Calculated properties

| compound | space group | method | E_f [eV atom⁻¹] |
|---|---|---|---|
| Y2CuBr | R-3m | r²SCAN | -0.75 |
| Cu5Mn4O8 (copper manganese oxide) | C2/m, monoclinic | r²SCAN | -1.34 |